RuZn (space group P4/mmm), on the lattice of FeZn; PBEsol+DMFT; max. long-lived d moment (PM state): 0.289 Bohr magnetons; largest unscreened (instantaneous) d-shell local moment: 1.476 Bohr magnetons; effective mass enhancement: 1.321
Ni8Sb2P (space group C2/m); PBEsol+DMFT; max. long-lived d moment (PM state): 0.083 Bohr magnetons; largest unscreened (instantaneous) d-shell local moment: 0.981 Bohr magnetons; effective mass enhancement: 1.407
Cr-Fe-Pt compound CrFePt2 (space group Pmma); PBEsol+DMFT; max. long-lived d moment (PM state): 2.134 Bohr magnetons; largest unscreened (instantaneous) d-shell local moment: 2.563 Bohr magnetons
V5Se4 (space group I4/m); PBEsol+DMFT; max. long-lived d moment (PM state): 0.389 Bohr magnetons; largest unscreened (instantaneous) d-shell local moment: 1.939 Bohr magnetons; effective mass enhancement: 1.423
SrCu3Si4O12 (space group Im-3); PBEsol+DMFT; max. long-lived d moment (PM state): 0.897 Bohr magnetons; largest unscreened (instantaneous) d-shell local moment: 0.953 Bohr magnetons
Hf-Nb-Ga compound Hf4NbGa3 (space group I4/mmm); PBEsol+DMFT; max. long-lived d moment (PM state): 0.018 Bohr magnetons; largest unscreened (instantaneous) d-shell local moment: 1.640 Bohr magnetons; effective mass enhancement: 1.008
Sc-Co-Sn compound Sc2Co3Sn2 (space group R3m); PBEsol+DMFT; max. long-lived d moment (PM state): 0.190 Bohr magnetons; largest unscreened (instantaneous) d-shell local moment: 1.403 Bohr magnetons; effective mass enhancement: 1.286
Mg2Ni2Al (space group Immm), +4.5% shear strain between [001] and [100]; PBEsol+DMFT; max. long-lived d moment (PM state): 0.028 Bohr magnetons; largest unscreened (instantaneous) d-shell local moment: 0.893 Bohr magnetons; effective mass enhancement: 1.127
Pd-Ni-In compound PdNiIn4 (space group P4/mmm), constrained to the PdAuIn4 lattice; PBEsol+DMFT; max. long-lived d moment (PM state): 0.048 Bohr magnetons; largest unscreened (instantaneous) d-shell local moment: 0.964 Bohr magnetons; effective mass enhancement: 1.127
Co-Pd-Ni compound Co4Pd3Ni3 (space group P3m1); PBEsol+DMFT; max. long-lived d moment (PM state): 1.508 Bohr magnetons; largest unscreened (instantaneous) d-shell local moment: 1.858 Bohr magnetons; effective mass enhancement: 3.163
Rb2MnFeC6N6 (space group Fm-3m); PBEsol+DMFT; max. long-lived d moment (PM state): 4.751 Bohr magnetons; largest unscreened (instantaneous) d-shell local moment: 4.776 Bohr magnetons
Hf-Pd-Pb compound HfPdPb (space group F-43m); PBEsol+DMFT; max. long-lived d moment (PM state): 0.026 Bohr magnetons; largest unscreened (instantaneous) d-shell local moment: 0.802 Bohr magnetons
Ti-W compound Ti2W7 (space group P-3m1), constrained to the Hf2W7 lattice; PBEsol+DMFT; max. long-lived d moment (PM state): 0.106 Bohr magnetons; largest unscreened (instantaneous) d-shell local moment: 1.584 Bohr magnetons; effective mass enhancement: 1.046
Ni-Al compound Ni7Al (space group Fm-3m); PBEsol+DMFT; max. long-lived d moment (PM state): 0.225 Bohr magnetons; largest unscreened (instantaneous) d-shell local moment: 1.036 Bohr magnetons; effective mass enhancement: 1.980
TaW4MoN6 (tantalum tungsten molybdenum nitride) (space group P-6m2), (11-20) plane strained biaxially by -1.5%; PBEsol+DMFT; max. long-lived d moment (PM state): 0.125 Bohr magnetons; largest unscreened (instantaneous) d-shell local moment: 1.721 Bohr magnetons; effective mass enhancement: 1.032
HfVO4 (space group P-421m); PBEsol+DMFT; max. long-lived d moment (PM state): 0.947 Bohr magnetons; largest unscreened (instantaneous) d-shell local moment: 1.534 Bohr magnetons
vanadyl molybdate (VMoO5) (space group P4/n); PBEsol+DMFT; max. long-lived d moment (PM state): 0.943 Bohr magnetons; largest unscreened (instantaneous) d-shell local moment: 1.611 Bohr magnetons
Mn2SiSe4 (space group I-42m); PBEsol+DMFT; max. long-lived d moment (PM state): 4.736 Bohr magnetons; largest unscreened (instantaneous) d-shell local moment: 4.764 Bohr magnetons
TiSn2S3Se3 (space group R3); PBEsol+DMFT; max. long-lived d moment (PM state): 0.013 Bohr magnetons; largest unscreened (instantaneous) d-shell local moment: 1.424 Bohr magnetons
Zr4TiTaN6 (zirconium titanium tantalum nitride) (space group Amm2), (100) plane strained biaxially by +2%; PBEsol+DMFT; max. long-lived d moment (PM state): 0.070 Bohr magnetons; largest unscreened (instantaneous) d-shell local moment: 1.426 Bohr magnetons; effective mass enhancement: 1.039
Co-Ag-Al compound CoAg2Al2 (space group Imm2); PBEsol+DMFT; max. long-lived d moment (PM state): 0.219 Bohr magnetons; largest unscreened (instantaneous) d-shell local moment: 1.372 Bohr magnetons; effective mass enhancement: 1.325
Hf-Fe-Co-Zn compound Hf8FeCoZn2 (space group I4/mmm); PBEsol+DMFT; max. long-lived d moment (PM state): 0.505 Bohr magnetons; largest unscreened (instantaneous) d-shell local moment: 1.698 Bohr magnetons; effective mass enhancement: 1.439
Fe-Ir compound Fe2Ir5 (space group Immm); PBEsol+DMFT (remark: not the ground state); max. long-lived d moment (PM state): 1.115 Bohr magnetons; largest unscreened (instantaneous) d-shell local moment: 2.124 Bohr magnetons; effective mass enhancement: 1.812
Pd3Tl2SeS (space group R3m); PBEsol+DMFT; max. long-lived d moment (PM state): 0.041 Bohr magnetons; largest unscreened (instantaneous) d-shell local moment: 0.786 Bohr magnetons; effective mass enhancement: 1.044